* a-InGaZnO (In:Ga:Zn = 2:1:2), O atom (neighbours Ga at 1.89 Å (which has 4 O), Zn at 1.97 Å (4 O), Zn at 2.01 Å (4 O), In at 2.25 Å (6 O); 3.89 Å from the defect) at an O vacancy (charge +2; the missing O was bonded to 1 In, 1 Ga and 1 Zn; nearest metals Zn at 2.7 Å, Zn at 2.7 Å, Ga at 2.8 Å, In at 3.1 Å and Ga at 3.6 Å), 1 eV smearing, energy calibration from the experimental ZnO peak position: r2SCAN with half a core hole (remark: such values missed their lab check; a learned potential made the glass; includes a lasting rearrangement of the glass) O K-edge onset energy (σ = 0.25 Mb) 532.31 eV, spectral centroid Ec of the oxygen K-edge absorption in the range 528 to 548 eV 538.73 eV, E_peak (O K-edge XAS, peak 1 of 2) 536.3 eV, energy of the 2nd of 2 maxima in the oxygen K-edge X-ray absorption spectrum 539.2 eV
* α-cristobalite SiO2(101) with 4.9 single silanols per nm², after adding 4.9 HCl per nm², one impact of a neutral 25 eV Ar atom, incident along the normal, on a line that passes 1.69 Å from H 0.7 Å above the top and 1.79 Å from O at the top, slab at 0 K: RPBE on r2SCAN geometries (remark: not checked against measurements; a longer run might end differently; one trajectory, not a mean; too near zero to tell its sign) ΔE from the pre-impact slab and free projectile to the relaxed slab and everything that left it, at rest 0.08 eV
* Si-site vacancy in the interface region of SiO2 on a 4H-SiC(1-100) substrate, in 4H-SiC, d = 2.8 Å from interface 1, site CN = 4 (C): TASK (remark: one site in one model; the defect moves or rebonds away from this site; the same calculation in HSE06 missed its lab check) trap energy ET − EV for the +2/+1 transition, with EV of 4H-SiC 0.91 eV, trap energy ET − EV for the +1/-1 transition, with EV of 4H-SiC 1.37 eV
* wurtzite AlN in P63mc, interstitial Cr, charge +3, 3 unpaired electrons, no free-carrier scattering, 1e20 defects/cm³: PBEsol (partly with r2SCAN force constants) + T-matrix and Boltzmann transport (remark: the same calculation in r2SCAN missed its lab check on dopants that give free carriers; the defect's scattering is probably a little low; leaves out scattering by the defect's spin or reorientation) phonon thermal conductivity normal to the c-axis at 300 K 132 W/(m·K), lattice thermal conductivity along the c axis at 300 K 109 W/(m·K)
* beta-Ga2O3, N_O-Mg_Ga pair, charge state 0, O site with 3 Ga neighbours at 1.84–1.94 Å and Ga site with 6 O neighbours at 1.94–2.07 Å: r2SCAN (remark: such values missed their lab check, which had only other elements) initial-state Ga 2p core-level shift (CLS) in binding energy vs. pristine bulk, mean over 2 atoms 2.6 Å from the defect centre 0.12 eV, initial-state Ga 2p core-level shift (CLS) in binding energy vs. pristine bulk, mean over 2 atoms 3.0 Å from the defect centre 0.52 eV, initial-state Ga 2p core-level shift (CLS) in binding energy vs. pristine bulk, mean over 2 atoms 3.2 Å from the defect centre -0.26 eV
* Pt(111) without adsorbates, recoil ejection of Pt from the surface, kick 25° from the outward normal at a random open azimuth to the outermost Pt, which has 9 Pt–Pt bonds to the surface, 0.80 nm² cell at 0 K: r2SCAN molecular dynamics (remark: this method missed its lab check on differences between elements' cohesive energies; r2SCAN probably overstates the slab's magnetism; a weaker kick sends it skimming sideways, and might free it in the end) threshold recoil energy Eth 10.1 eV, threshold recoil energy / frozen-atom removal energy 1.43
* fifth transition state in the aqueous cleavage of the Si-N bond of Si(OSiH3)(NH2)2-NHSiH3 (a cluster model of silicon oxynitride) by H3PO4 with H3O⁺, 3 further explicit waters, etchant at 1 mol/L, its parts already together, associative path; at this point: H transfer: ωB97M-V/SMD//B3LYP-D4 WBI(Si–N_leaving) 0.65, intrinsic atomic orbital (IAO) charge on the Si center 1.81 e, IAO-derived partial atomic charge on the N being displaced -1.09 e
* Sc/P co-substituted rutile TiO2 (1 Sc and 1 P per 16 f.u., each replacing one Ti), lowest arrangement found, stress-free, space group Fmmm, the ideal rutile cell's axes a ≤ b, single domain at 0 K and fixed strain: LDA (remark: the same calculation in r2SCAN+rVV10 missed its lab check; a very soft mode makes the permittivity uncertain along one axis; functionals disagree on whether it's polar; undoped rutile TiO2 comes out much too soft) average total (electronic + ionic) dielectric constant 291, static dielectric tensor component εaa 232, static εr along b 232, zero-frequency relative permittivity for E ∥ c 410
* hafnium oxide (HfO2) in Pca2_1, No. 29, Zr_Hf-Zr_Hf pair, charge -1, spin 1/2, about C1 symmetry, nucleus: O with 2 Hf at 2.11 to 2.12 Å and 2 Zr at 2.20 to 2.26 Å, 2.2 Å from the atom with the most spin: HSE06 (remark: the electron may be partly the host's own) isotropic hyperfine parameter a for ¹⁷O -5.81 MHz, axial component of the ¹⁷O hyperfine tensor, (A∥ − A_iso)/2 -6.11 MHz, ¹⁷O NQCC 1.25 MHz, η_EFG 0.60, net unpaired spin inside the atomic Voronoi polyhedron 0.077 electrons, net s-electron spin within the atom's projector augmented-wave sphere 0.001 electrons
* clean (110)-oriented GaAs surface, N atom (bonded to 2 C and Ti; one of 2 alike) of intact adsorbed Ti(NMe2)4, areal coverage of 0.74 per square nanometer: r2SCAN+rVV10 smallest bond length d(N–C) 1.45 Å, length of the longest nitrogen–carbon bond 1.46 Å, nitrogen–titanium bond length 1.94 Å, vertical position with respect to the top non-H surface atom prior to adsorption 4.0 Å
* Mo(CO)5 on Si-terminated Mo5Si3(110): r2SCAN+rVV10//rev-vdW-DF2 (remark: the same calculation in rev-vdW-DF2 missed its lab check; a ligand is bound by another atom than usual) formation energy referenced to solid Mo and gas-phase CH4, H2O and H2 8.85 eV
* diffusion of V along the (10-12)[1-210] symmetric tilt GB in hcp Ru: RPBE (remark: the same calculation in r2SCAN missed its lab check) excess energy of V on a substitutional site over the most favorable V configuration there 0.00 eV, substitutional vanadium–ruthenium vacancy pair energy relative to the most stable vanadium state there 1.49 eV, relative stability of the V interstitial/interstitialcy (energy above the lowest-energy V state there) 3.24 eV
* Ir in Fm-3m, No. 225, cleavage along a (111) plane doped with Ta at Ir sites, 1 Ta per 4 primitive in-plane unit cells (planar density 3.91 × 10¹⁴ cm⁻²), electrically neutral cell, fracture plane between layers initially 2.22 Å apart: r2SCAN+rVV10 on r2SCAN geometries (remark: the same calculation in r2SCAN missed its lab check) segregation energy per Ta atom from the bulk to the relaxed fracture surface (negative for an embrittler) 0.32 eV, change in relaxed work of separation ΔW_sep/W_sep,0 relative to the pure crystal 3.4 %
* bilayer of HfSSe (Se-Hf-S from the bottom) on HfS2 in AbC BaC stacking, stacking written from the bottom layer up, anion sites capitalized, lattice mismatch fully accommodated by strain: RPA@PBEsol on r2SCAN+rVV10 geometries (remark: not checked against measurements; sensitive to the layer spacing, which this method didn't relax) stacking energy ΔE_stack relative to the AbC AcB registry 6.39 meV per unit cell
* single Au atom on hydroxylated α-Al2O3(0001) carrying 15.3 bridging OH nm⁻²: r2SCAN+rVV10 (remark: this method missed its lab check on barriers) adatom migration barrier for hopping in the most favourable direction 0.440 eV, hopping diffusion barrier E_hop along the next-easiest direction after the easiest 0.643 eV
* a-InGaZnO (In:Ga:Zn = 2:3:1), O atom (neighbours Ga at 1.85 Å (which has 4 O), Zn at 1.98 Å (5 O), In at 2.07 Å (4 O)), undefected host, quenched structure no. 2, broadening width 1 eV, energies corrected to reproduce the experimental peak in ZnO: r2SCAN with a full core hole (remark: not checked against measurements; a learned potential made the glass) O K-edge absorption cross section at the 1st of 3 peaks 1.24 Mb, O K-edge absorption cross section at the 2nd of 3 peaks 0.77 Mb, O K-edge XAS peak height (absolute cross section, 3rd of 3 peaks) 0.46 Mb